* ordered LaP0.2As0.8 (space group Immm): PET-MAD-S 1.6 (machine-learned potential) lowest optical phonon frequency at Γ (imaginary shown as negative) 67.15 1/cm
* Ge3Si6C5 (space group R3m): r2SCAN+rVV10 ΔH_f 0.61 eV atom⁻¹
* Pb7SnSe8 (space group Fm-3m), on the lattice of Pb7SnS8: SOGGA polycrystalline shear modulus in the Voigt-Reuss-Hill approximation 36.22 GPa, Young's modulus (Voigt–Reuss–Hill average) 95.11 GPa, C11 222.4 GPa, C12 15.95 GPa, C44 14.68 GPa, ν_VRH 0.313
* MgRuIn (space group Amm2), -3.6% biaxial strain in the (001) plane: HSE06 (remark: doubtful: the average over energy may be far from the value at the Fermi level itself, and can even change the other way) D(E) averaged from about 0.2 eV below to about 0.2 eV above E_F 0.278 states/eV per atom
* CH4As2Te (space group P2_1/c): r2SCAN+D3(BJ) V/N 19.4 Å^3/atom
* Zr2S (space group P6_3/mmc), at 7.5 GPa: r2SCAN+SOC D(E) averaged from about 0.2 eV below to about 0.2 eV above E_F 0.379 states/eV per atom
* MnAl (space group Pm-3m), +1.5% uniaxial strain along [111], other dimensions held: PBEsol D(E) averaged from about 0.2 eV below to about 0.2 eV above E_F 1.058 states/eV per atom, Fermi velocity averaged over the Fermi surface 2.595 10⁵ m/s, spin polarization near the Fermi level -82.42 %, max. atomic spin moment m_s 1.860 Bohr magnetons, strain energy 2.526 meV per atom, longitudinal stress in uniaxial tension (+) or compression (−) 4.490 GPa; vs experiment: unstrained MnAl (τ, P4/mmm): ordered moment 1.94 μB (for Mn)
* CuSnPAs (space group I2_12_12_1): PET-OMat-S (machine-learned potential) polycrystalline shear modulus in the Voigt-Reuss-Hill approximation 16.98 GPa, Young's modulus (Voigt–Reuss–Hill average) 46.91 GPa, ν_VRH 0.381, v_L (polycrystal) 4.129 km/s, v_t (polycrystal) 1.809 km/s, Debye temperature (elastic) 213.7 K
* TiNi4Au (space group F-43m), at 5 GPa: OFR2 V/N 11.8 Å^3/atom
* SnS2 (space group R-3m), +1.5% biaxial strain in the (10-10) plane: PET-MAD-S 1.6+D3(BJ) (machine-learned potential) V/N 23.5 Å^3/atom
* CaMg2Ir (space group Cmcm): PBEsol D(E) averaged from about 0.2 eV below to about 0.2 eV above E_F 0.403 states/eV per atom
* Co3Si (space group Pm-3m), spins alternating (111) planes: HSE06 computed energy band gap 0.00 eV; vs experiment: Co3Si (phase not stated): band gap 0 eV (metallic, no gap)
* RuPtCoAl3 (space group P4mm), +3% biaxial strain in the (001) plane, other dimensions held: PET-OMat-S (machine-learned potential) strain energy 28.88 meV per atom, avg. in-plane stress (+ = tension) 10.90 GPa
* ZrTa6C7 (space group C2/m): WC D(E) averaged from about 0.4 eV below to about 0.4 eV above E_F 0.297 states/eV per atom
* zircon-type GdVO4: HSEsol max. atomic spin moment m_s 6.851 Bohr magnetons
* ScBi2Se4 (space group R-3m): r2SCAN+rVV10 V/N 26.4 Å^3/atom
* Cd2Zn4Se3S3 (space group P1): mBJ computed energy band gap 2.66 eV
* Au2Ga (space group Fm-3m): AM05 ΔH_f -0.10 eV atom⁻¹
* Rb3CrSe4 (space group I-43m): PBEsol ΔH_f -0.80 eV atom⁻¹
* Ga4Al3PAs6 (space group R3m): SCAN (remark: doubtful: it includes the strain energy of another functional's geometry) ΔH_f -0.49 eV atom⁻¹
* Fe2S3N (space group Pm): BEEF-vdW magnetization M 0.14 μB per atom
* NbSn2S2Se4 (space group P3m1), -2.4% biaxial strain in the (0001) plane: PBEsol+DMFT largest persistent d-electron local moment in the paramagnet 0.291 Bohr magnetons, largest instantaneous d-shell magnetic moment 1.699 Bohr magnetons, quasiparticle mass enhancement 1.121
* B4BiAsSb2 (space group Amm2): r2SCAN E_onset (α = 10 μm⁻¹) 2.654 eV, reflectivity at 589 nm 34.59 %, refractive index at 589 nm 3.854, extinction coefficient at 589 nm 0.084, refractive index at 193 nm 1.821, extinction coefficient at 193 nm 3.253
* Ba3Cu6SiGe2 (space group C2/m), +0.75% biaxial strain in the (001) plane: r2SCAN longest Ba bond length in the first coordination shell 3.738 angstrom, out-of-plane strain ε_⊥ for the (001) orientation -0.261 %